Calculated properties

gaseous ZnCl2, name: zinc dichloride | B2GP-PLYP-D3(BJ)//ωB97X-D3(BJ) (remark: not checked against measurements) | AIE: 11.69 eV | vertical EA: 0.24 eV | adiabatic electron affinity (AEA): 1.09 eV | vertical detachment energy of the anion: 2.34 eV
a-In-Zn-O (cation ratio In:Zn = 5:1), O atom (bonded to 2 In and 2 Zn; 3.27 Å from the defect) at interstitial H (charge -1; as H on metal; nearest metals In at 1.9 Å, In at 2.0 Å, In at 2.2 Å, In at 3.2 Å and Zn at 3.3 Å) | HSE06 on r²SCAN geometries (remark: such values missed their lab check; a learned potential made the glass; usually not the lowest form at this charge) | ¹⁷O C_Q: -4.39 MHz
N1 W1 (Pm-3m), Si-on-N substitution | r2SCAN (remark: not checked against measurements) | dissolution energy of Si with bulk Si and N2 as reference states: 2.63 eV
exchange reaction AlCl3(g) + Al(CH3)3(g) → Al(CH3)Cl2(g) + Al(CH3)2Cl(g) | ωB97X-D3(BJ) | new Al–C bond length in the first product: 1.93 angstrom | Al-C Mayer BO (bond formed, product 1): 1.13 | Hirshfeld partial charge on the Al atom of the first product: 0.56 e | distance between the newly bonded Al and Cl atoms in the second product: 2.11 angstrom | MBO of the newly formed Al–Cl bond in product 2: 1.14 | Al Hirshfeld charge (product 2): 0.58 e
otherwise H-terminated Si(001)-2×1, band of the Ge-Si stretch of SiH2 bonded to C and Ge (one mode per cell) at the reacting site after the step SiH3CH3(g) → SiH2CH3* + H* (at the two atoms of one dimer (bare Ge and bare Ge)), 2.4 nm² surface cell | PBEsol (remark: not checked against measurements; the product may have lower forms) | infrared intensity per cell for polarization perpendicular to the surface: 0.0 km/mol
bixbyite In2O3 (Ia-3), Mg in an interstitial position, N_defect = 1e20 cm^-3, charge state +2, free-carrier scattering omitted | HSE06 (partly with r²SCAN force constants) + T-matrix and Boltzmann transport (remark: the same calculation in r2SCAN missed its lab check on dopants that give free carriers; the defect's scattering is probably a little low) | decrease in the lattice contribution to the thermal conductivity at 300 K: 14 % | defect-induced thermal resistivity at 300 K: 13 m K/kW
TS geometry for migration of atomic hydrogen into the IrAl(110) surface terminated by both Al and Ir, the most weakly bound atom of an adsorbed layer of 9.8 H atoms/nm² (5 per cell), with the others left on the surface, between its most stable site up to 2.15 Å deep and that 2.15 to 4.3 Å deep | rev-vdW-DF2 | maximum host-atom displacement induced by all H atoms in the cell: 0.18 angstrom | E_strain of the host lattice (whole cell, due to all H atoms): 0.48 eV
hydroxylated wurtzite ZnO(0001), with 5.6 bridging OH per nm², after adsorbing 3.7 HCl per nm², reaction HCl(g) → HCl(surface, split or whole), 1.08 nm² cell | r²SCAN+rVV10 (remark: not checked against measurements; a rebuilt layer, which a real surface needn't reach; the polar slab has an unscreened field) | avg. reaction energy, zero to current coverage: -2.21 eV | mean ΔE_rxn from 1.9 nm⁻² up to this coverage: -2.01 eV
amorphous SiOCN with 11% H (modelled as Si40O40N18C10H14), reaction Si-N + H2O → Si-OH + H-N of one molecule with one Si-N bond, at one 1.76 Å bond picked as typical, with the attacked Si bonded to 2 O and 2 N, and the leaving N to 3 Si at angles of 119° and 124° to the bond, with the molecule beside it, before it reacts | r²SCAN+rVV10 (remark: the glass is a bond-switching model) | Si(attacked)–N(leaving) distance: 1.76 angstrom | Si(attacked)–O(molecule) distance: 4.29 angstrom | distance between the O of the molecule and the transferred H: 0.97 angstrom | internuclear distance r from the migrating H to the leaving-group N: 5.86 angstrom
F-terminated m-HfO2(-111) (18.3 F nm⁻²), C atom (bonded to 3 F and C; one of 2 alike) of intact adsorbed hexafluoroacetylacetone (enol), adsorbate coverage of 0.76 per nm² | HSE06 ΔSCF on r²SCAN+rVV10 geometries (remark: not checked against measurements; the surface is metastable, as it has a lower form; a bond of the surface opens) | ΔBE(C 1s) vs. Hhfac(g) (C bonded to 3 F and C, heavy neighbors at 1.32, 1.34, 1.35, 1.54 Å): -0.07 eV
clean AlN(10-10), N atom (bonded to H and 2 C, and to Al of the surface; donating an H bond to N) of intact adsorbed HNMe2, adsorbate coverage of 1.08 per nm² | HSE06 ΔSCF on r²SCAN+rVV10 geometries (remark: its lab check passed, but had no case like this) | BE(N 1s) relative to E_vac of the surface prior to adsorption (single-line experimental calibration): 405.34 eV | N 1s core-level shift with respect to the substrate line: 4.22 eV
the reaction Ru(hfac)2(CO)2* + O* → Ru(hfac)(CO)2* + CF3C(O)2CHC(CF3)O* on Ru(0001), hfac: hexafluoroacetylacetonate | optB88-vdW//rev-vdW-DF2 (remark: this method puts whole depositions too far uphill) | reaction energy at infinite separation of the adsorbed species: -0.23 eV
amorphous InGaZnO_x (In/Ga/Zn molar ratio 1/1/2), O atom (bonded to 1 In, 2 Ga and 1 Zn at 1.89 to 2.44 Å), defect-free, melt-quenched sample 4 | r²SCAN with semicore states (remark: such values missed their lab check; a learned potential made the glass) | ¹⁷O C_Q: 5.27 MHz
zinc blende SiGe (F-43m), Ni-on-Si substitution, ordered compound, not a random alloy, M_tot(q = -1) = 1 μB, M_tot(q = -2) = 2 μB | DD-r²SCAN (remark: the spin is unsure; other motions may carry the capture; the carrier changes its orbital on the way; such barriers missed their lab check, and real ones can be far lower) | non-radiative hole-capture barrier by Marcus theory, starting from charge state -2: 1.10 eV
substrate-free ZrO2 film 8 cation layers thick, cut parallel to the (001) plane of the tetragonal P42/nmc crystal, orientation given for a 3.6 × 3.6 × 5.2 Å bulk cell, uncapped film at its equilibrium in-plane lattice constants, areas referred to the as-cut film | PBEsol on r²SCAN+rVV10 geometries (remark: not checked against measurements) | ΔE_bulk of the parent phase relative to the m-phase (P21/c): 78.7 meV per cation
alpha-Al2O3 (R-3c), C on Al's site next to N on O's site, charge -1, spin 1/2, about C1 symmetry, nucleus: Al with 6 O at 1.75 to 2.13 Å, 3.12 Å from the atom with the most spin | HSE06 (remark: this charge is never the stable one; the isotropic part lacks core polarization) | smallest-magnitude principal component of A(²⁷Al): 17.0 MHz | aluminum-27 A-tensor principal value ranked second by magnitude: 17.3 MHz | aluminum-27 A-tensor principal value with the largest magnitude: 21.5 MHz